With harmonic transition-state theory on rev-vdW-DF2, we obtain for MoO$_2$Br$_2$* → MoO$_2$Br* + Br* on Mo(110) precovered with 10.7 H/nm² (1.12 nm² cell) (remark: this method missed its lab check on clean surfaces' barriers; it may split as it lands; the layer rearranges into a higher form than its reference, and a lower one may exist; may be too fast, as any rise to the separated fragments isn't counted) a decadic logarithm of the forward rate coefficient in s⁻¹ at 200 °C of 10.5, a decadic logarithm of the forward rate coefficient in s⁻¹ at 300 °C of 10.9 and a decadic logarithm of the forward rate coefficient in s⁻¹ at 400 °C of 11.2. Calculations on the reaction Ni(dmap)* → Ni(CH3N(CH2)CH2CH(CH3)O)* + H* on Ni(111) (dmap: 1-dimethylamino-2-propoxide) with harmonic transition-state theory on r2SCAN+rVV10//rev-vdW-DF2 (remark: the same calculation in rev-vdW-DF2 missed its lab check on barriers) yield a decadic logarithm of the forward rate coefficient in s⁻¹ at 200 °C of 0.8, a decadic logarithm of the forward rate coefficient in s⁻¹ at 300 °C of 2.8, a decadic logarithm of the forward rate coefficient in s⁻¹ at 400 °C of 4.3 and a log₁₀(k_−1/s⁻¹), reverse step, per site with θ = 1 for each reacting adsorbate, T = 300 °C of 2.8. With r2SCAN, we obtain for a Zn atom (bonded to 4 O; 3.13 Å from the defect) at interstitial H (charge +1; as a hydroxyl; nearest metals In at 2.4 Å, In at 2.5 Å, In at 2.6 Å, Ga at 3.1 Å and In at 3.1 Å) in amorphous In-Ga-Zn oxide (In:Ga:Zn = 3:1:1) (remark: such values missed their lab check; a learned potential made the glass) a C_Q(⁶⁷Zn) of 21.6 MHz and an asymmetry η$_Q$ of the quadrupole coupling tensor of 0.50. With harmonic transition-state theory on r2SCAN+rVV10//rev-vdW-DF2, we obtain for dissociation of adsorbed SiClI$_3$ into SiI$_3$* and Cl* on Si-terminated t-WSi$_2$(112) (tetragonal) (remark: the same calculation in rev-vdW-DF2 missed its lab check on barriers; an adsorbate has partly split) a decadic logarithm of the forward rate coefficient in s⁻¹ at 200 °C of 7.2, a decadic logarithm of the forward rate coefficient in s⁻¹ at 300 °C of 8.2 and a decadic logarithm of the forward rate coefficient in s⁻¹ at 400 °C of 8.8. With HSE06, we obtain for two H at a single O vacancy site in amorphous In Ga Zn oxide with In, Ga and Zn in the atomic ratio 2:3:1 (remark: a learned potential made the glass; not checked against measurements) an RMS deviation from the site average of the lowest one-jump barrier in charge state 0, from two M–H to one M–H and one OH (M = metal) of 0.61 eV. With LDA on r2SCAN+rVV10 geometries, we obtain for a free-standing (001) slab of polar orthorhombic (Pca21) HfO$_2$ with 6 cation layers (polar axis c, 1×2 cell, with 2 × (OH⁻ added on the positive face and H⁺ added on the negative face), doped with 1 Al for Hf and 1 interstitial H per 52 Å² cell, dopants in the outermost cation layer at the polarization's positive face) (remark: not checked against measurements; sensitive to the arrangement of H) a dopant-induced shift in the vacuum-level step ΔE$_{vac}$ (P+ surface minus P− surface) of -0.29 eV. With rev-vdW-DF2, we obtain for Mo(OH)Cl$_4$ adsorbate on Mo$_3$Si(110), Si-terminated a sum of net atomic Bader charges over the adsorbate of -1.67 e, an adsorption-induced work function shift Δφ for a surface area of 1.35 nm² per adsorbate of 0.77 eV and a maximum harmonic vibrational wavenumber of the adsorbate of 3572 cm-1. Calculations on the reaction NbBr5* + H* → NbBr4* + HBr* on Si-terminated NbSi2(10-12) with r2SCAN+rVV10//rev-vdW-DF2 (remark: the same calculation in rev-vdW-DF2 missed its lab check; a lower path, on which other bonds change too, may exist; probably too high; only an estimate, as no saddle converged; further bonds break past the saddle) yield an activation barrier from reactants adsorbed at infinite separation of 1.63 eV. With rev-vdW-DF2, we obtain for the reaction Ru(CH3C(O)CC(CH3)O)(acac)(CO)2* → Ru(acac)(CO)2* + CH3C(O)CC(CH3)O* on Al-terminated RuAl(100) (acac: acetylacetonate) (remark: the barrier may be too low, as DFT didn't follow the whole path) a transition-state Ru–O bond length for the bond being broken of 3.41 Å, a magnitude of the imaginary vibrational wavenumber at the saddle point, slab kept rigid of 50 cm-1, a net Bader charge on the adsorbate in the activated complex of -4.24 e and a change in forward activation energy on including zero-point energy of -0.04 eV. Calculations on gaseous Rh(NH2)3 (name: triamidorhodium) with r2SCAN-D4//ωB97X-D3(BJ) (remark: not checked against measurements) yield a VIE of 7.57 eV, an adiabatic ionisation potential (AIP) of 7.60 eV, an adiabatic electron affinity E$_{ea}$ of 0.47 eV and a vertical detachment energy of the anion of 1.40 eV. Calculations on Sn on Ge's site in diamond-cubic Ge in Fd-3m (neutral) with r2SCAN yield a Sn displacement from the ideal lattice site of 0.00 Å. Calculations on Mn on Ga's site in beta-Ga2O3 in C2/m (on the Ga site with 6 O neighbours at a mean 2.00 Å, net spin 4 μB at charge 0 and 5 μB at charge -1) with r2SCAN (remark: this method missed its lab check) yield an acceptor ionization energy (0/−) of 2.87 eV and a (0/−) level's depth below the conduction band minimum of 0.15 eV.